DFT results

1. SiCO4 [#20]: optB88-vdW calculated min. direct gap 6.472 eV
2. CdZnS2 (11-20) surface [#156], slab thickness = 3.9 Å: GLLB-SC calculated min. direct gap 4.765 eV